DFT results

DFT-r2SCAN run on cubic Sn12Ni4La in Im-3, cubic finished: La 5d projected DOS at the Fermi level (states/eV per La atom) = 0.35, La 4f projected DOS at the Fermi level (states/eV per La atom) = 0.20, Ni 3d projected DOS at the Fermi level (states/eV per Ni atom) = 0.21, Sn 5s projected DOS at the Fermi level (states/eV per Sn atom) = 0.048, Sn 5p projected DOS at the Fermi level (states/eV per Sn atom) = 0.37
DFT-r2SCAN run on tetragonal IrMoV14 in P4/mmm, tetragonal finished: V 3d projected DOS at the Fermi level (states/eV per V atom) = 1.20, Mo 4d projected DOS at the Fermi level (states/eV per Mo atom) = 0.48, Ir 5d projected DOS at the Fermi level (states/eV per Ir atom) = 0.24
DFT-r2SCAN run on CoAuSe2 in P21/m finished: Co 3d projected DOS at the Fermi level (states/eV per Co atom) = 0.066, Au 5d projected DOS at the Fermi level (states/eV per Au atom) = 0.010, Se 4p projected DOS at the Fermi level (states/eV per Se atom) = 0.044
DFT-r2SCAN run on tetragonal ZnCuLa2As2O2 in P-4m2, tetragonal finished: La 5d projected DOS at the Fermi level (states/eV per La atom) = 0.068, La 4f projected DOS at the Fermi level (states/eV per La atom) = 0.029, Cu 3d projected DOS at the Fermi level (states/eV per Cu atom) = 0.34, Zn 3d projected DOS at the Fermi level (states/eV per Zn atom) = 0.024, As 4s projected DOS at the Fermi level (states/eV per As atom) = 0.008, As 4p projected DOS at the Fermi level (states/eV per As atom) = 0.67
DFT-r2SCAN run on orthorhombic Al3PdHf3 in Cmcm, orthorhombic finished: Hf 5d projected DOS at the Fermi level (states/eV per Hf atom) = 0.80, Pd 4d projected DOS at the Fermi level (states/eV per Pd atom) = 0.21, Al 3p projected DOS at the Fermi level (states/eV per Al atom) = 0.17
DFT-r2SCAN run on monoclinic AuLa2 in C2/m, monoclinic finished: La 5d projected DOS at the Fermi level (states/eV per La atom) = 0.92, La 4f projected DOS at the Fermi level (states/eV per La atom) = 0.094, Au 5d projected DOS at the Fermi level (states/eV per Au atom) = 0.053
r2SCAN+rVV10 run on La4SnAs2S in P2/m finished: La 5d projected DOS at the Fermi level (states/eV per La atom) = 0.19, La 4f projected DOS at the Fermi level (states/eV per La atom) = 0.030, Sn 5s projected DOS at the Fermi level (states/eV per Sn atom) = 0.001, Sn 5p projected DOS at the Fermi level (states/eV per Sn atom) = 0.36, As 4s projected DOS at the Fermi level (states/eV per As atom) = 0.001, As 4p projected DOS at the Fermi level (states/eV per As atom) = 0.059
DFT-r2SCAN run on NiPd4Cu5 in P4/mmm finished: Ni 3d projected DOS at the Fermi level (states/eV per Ni atom) = 1.99, Pd 4d projected DOS at the Fermi level (states/eV per Pd atom) = 0.35, Cu 3d projected DOS at the Fermi level (states/eV per Cu atom) = 0.23
DFT-r2SCAN run on Ca2Ir3Sn in R-3m finished: Ca 3d projected DOS at the Fermi level (states/eV per Ca atom) = 0.15, Ir 5d projected DOS at the Fermi level (states/eV per Ir atom) = 0.99, Sn 5s projected DOS at the Fermi level (states/eV per Sn atom) = 0.088, Sn 5p projected DOS at the Fermi level (states/eV per Sn atom) = 0.29
DFT-r2SCAN run on monoclinic Au2PtCa8 in C2/m, monoclinic finished: Ca 3d projected DOS at the Fermi level (states/eV per Ca atom) = 0.47, Pt 5d projected DOS at the Fermi level (states/eV per Pt atom) = 0.057, Au 5d projected DOS at the Fermi level (states/eV per Au atom) = 0.029
DFT-r2SCAN run on cubic Ba14Li5Na11N6 in F-43m, cubic finished: Ba 5d projected DOS at the Fermi level (states/eV per Ba atom) = 0.42, N 2p projected DOS at the Fermi level (states/eV per N atom) = 0.11
DFT-r2SCAN run on rhombohedral PdFeCo2Se6 in R3, rhombohedral finished: Co 3d projected DOS at the Fermi level (states/eV per Co atom) = 0.61, Fe 3d projected DOS at the Fermi level (states/eV per Fe atom) = 1.48, Pd 4d projected DOS at the Fermi level (states/eV per Pd atom) = 0.25, Se 4p projected DOS at the Fermi level (states/eV per Se atom) = 0.38
DFT-r2SCAN run on orthorhombic In9Rh4Y11 in Cmmm, orthorhombic finished: Y 4d projected DOS at the Fermi level (states/eV per Y atom) = 0.65, Rh 4d projected DOS at the Fermi level (states/eV per Rh atom) = 0.26, In 5s projected DOS at the Fermi level (states/eV per In atom) = 0.022, In 5p projected DOS at the Fermi level (states/eV per In atom) = 0.31
DFT-r2SCAN run on cubic GaCuTiZr in F-43m, cubic finished: Zr 4d projected DOS at the Fermi level (states/eV per Zr atom) = 0.62, Ti 3d projected DOS at the Fermi level (states/eV per Ti atom) = 0.64, Cu 3d projected DOS at the Fermi level (states/eV per Cu atom) = 0.060, Ga 4s projected DOS at the Fermi level (states/eV per Ga atom) = 0.007, Ga 4p projected DOS at the Fermi level (states/eV per Ga atom) = 0.064
DFT-r2SCAN run on tetragonal Bi2AuPt7Sb2 in I4/mmm, tetragonal finished: Pt 5d projected DOS at the Fermi level (states/eV per Pt atom) = 0.43, Au 5d projected DOS at the Fermi level (states/eV per Au atom) = 0.35, Bi 6s projected DOS at the Fermi level (states/eV per Bi atom) = 0.051, Bi 6p projected DOS at the Fermi level (states/eV per Bi atom) = 0.44, Sb 5s projected DOS at the Fermi level (states/eV per Sb atom) = 0.038, Sb 5p projected DOS at the Fermi level (states/eV per Sb atom) = 0.50
r2SCAN+rVV10 run on monoclinic TiBeRbTe3 in P21/m, monoclinic finished: Ti 3d projected DOS at the Fermi level (states/eV per Ti atom) = 0.49, Te 5s projected DOS at the Fermi level (states/eV per Te atom) = 0.001, Te 5p projected DOS at the Fermi level (states/eV per Te atom) = 0.032
r2SCAN+rVV10 run on monoclinic NiRa2Sb2 in C2/m, monoclinic finished: Ra 6d projected DOS at the Fermi level (states/eV per Ra atom) = 0.25, Ni 3d projected DOS at the Fermi level (states/eV per Ni atom) = 1.47, Sb 5s projected DOS at the Fermi level (states/eV per Sb atom) = 0.017, Sb 5p projected DOS at the Fermi level (states/eV per Sb atom) = 0.57
DFT-r2SCAN run on Sr2NiAgP2 in P-6m2 finished: Sr 4d projected DOS at the Fermi level (states/eV per Sr atom) = 0.12, Ni 3d projected DOS at the Fermi level (states/eV per Ni atom) = 0.99, Ag 4d projected DOS at the Fermi level (states/eV per Ag atom) = 0.066, P 3p projected DOS at the Fermi level (states/eV per P atom) = 0.31
DFT-r2SCAN run on orthorhombic Ca3Sr6Ba2 in Immm, orthorhombic finished: Ba 5d projected DOS at the Fermi level (states/eV per Ba atom) = 0.74, Sr 4d projected DOS at the Fermi level (states/eV per Sr atom) = 0.76, Ca 3d projected DOS at the Fermi level (states/eV per Ca atom) = 0.58
DFT-r2SCAN run on orthorhombic RhRu6Ta5 in Immm, orthorhombic finished: Ta 5d projected DOS at the Fermi level (states/eV per Ta atom) = 0.38, Ru 4d projected DOS at the Fermi level (states/eV per Ru atom) = 0.43, Rh 4d projected DOS at the Fermi level (states/eV per Rh atom) = 0.74
DFT-r2SCAN run on tetragonal CdCs2F5 in P4/mmm, tetragonal finished: Cd 4d projected DOS at the Fermi level (states/eV per Cd atom) = 0.54, F 2p projected DOS at the Fermi level (states/eV per F atom) = 0.42
DFT-r2SCAN run on Y3RhIr2Zn3 in P-62m finished: Y 4d projected DOS at the Fermi level (states/eV per Y atom) = 0.50, Rh 4d projected DOS at the Fermi level (states/eV per Rh atom) = 0.25, Ir 5d projected DOS at the Fermi level (states/eV per Ir atom) = 0.33, Zn 3d projected DOS at the Fermi level (states/eV per Zn atom) = 0.009
DFT-r2SCAN run on tetragonal MnCuSe2 in P-4m2, tetragonal finished: Cu 3d projected DOS at the Fermi level (states/eV per Cu atom) = 0.44, Mn 3d projected DOS at the Fermi level (states/eV per Mn atom) = 0.20, Se 4p projected DOS at the Fermi level (states/eV per Se atom) = 0.49
r2SCAN+U+rVV10 run on RbBaFe2Br8 in P-1 finished: Ba 5d projected DOS at the Fermi level (states/eV per Ba atom) = 0.036, Fe 3d projected DOS at the Fermi level (states/eV per Fe atom) = 2.78, Br 4p projected DOS at the Fermi level (states/eV per Br atom) = 0.24
DFT-r2SCAN run on cubic FeMn4Nb in F-43m, cubic finished: Nb 4d projected DOS at the Fermi level (states/eV per Nb atom) = 0.45, Mn 3d projected DOS at the Fermi level (states/eV per Mn atom) = 0.53, Fe 3d projected DOS at the Fermi level (states/eV per Fe atom) = 1.02
DFT-r2SCAN run on orthorhombic Au2Sr5Ge2 in Cmce, orthorhombic finished: Sr 4d projected DOS at the Fermi level (states/eV per Sr atom) = 0.62, Au 5d projected DOS at the Fermi level (states/eV per Au atom) = 0.022, Ge 4s projected DOS at the Fermi level (states/eV per Ge atom) = 0.029, Ge 4p projected DOS at the Fermi level (states/eV per Ge atom) = 0.52
DFT-r2SCAN run on SnGe7 in P-43m finished: Sn 5s projected DOS at the Fermi level (states/eV per Sn atom) = 0.00, Sn 5p projected DOS at the Fermi level (states/eV per Sn atom) = 0.007, Ge 4s projected DOS at the Fermi level (states/eV per Ge atom) = 0.00, Ge 4p projected DOS at the Fermi level (states/eV per Ge atom) = 0.005
DFT-r2SCAN run on tetragonal PdNa2H2 in I4/mmm, tetragonal finished: Pd 4d projected DOS at the Fermi level (states/eV per Pd atom) = 0.086, H 1s projected DOS at the Fermi level (states/eV per H atom) = 0.022
r2SCAN+rVV10 run on tetragonal InCu2BaSe4 in I-42m, tetragonal finished: Ba 5d projected DOS at the Fermi level (states/eV per Ba atom) = 0.14, Cu 3d projected DOS at the Fermi level (states/eV per Cu atom) = 0.66, In 5s projected DOS at the Fermi level (states/eV per In atom) = 0.011, In 5p projected DOS at the Fermi level (states/eV per In atom) = 0.062, Se 4p projected DOS at the Fermi level (states/eV per Se atom) = 0.51
DFT-r2SCAN run on tetragonal AgTi2ZrN in P4/mmm, tetragonal finished: Zr 4d projected DOS at the Fermi level (states/eV per Zr atom) = 0.46, Ti 3d projected DOS at the Fermi level (states/eV per Ti atom) = 0.70, Ag 4d projected DOS at the Fermi level (states/eV per Ag atom) = 0.052, N 2p projected DOS at the Fermi level (states/eV per N atom) = 0.028
DFT-r2SCAN run on hexagonal PtMgPr in P-62m, hexagonal finished: Pr 5d projected DOS at the Fermi level (states/eV per Pr atom) = 1.31, Pt 5d projected DOS at the Fermi level (states/eV per Pt atom) = 0.19
DFT-r2SCAN run on monoclinic Ga3Ir2Sc2Ge in Cm, monoclinic finished: Sc 3d projected DOS at the Fermi level (states/eV per Sc atom) = 0.73, Ir 5d projected DOS at the Fermi level (states/eV per Ir atom) = 0.42, Ga 4s projected DOS at the Fermi level (states/eV per Ga atom) = 0.029, Ga 4p projected DOS at the Fermi level (states/eV per Ga atom) = 0.30, Ge 4s projected DOS at the Fermi level (states/eV per Ge atom) = 0.026, Ge 4p projected DOS at the Fermi level (states/eV per Ge atom) = 0.26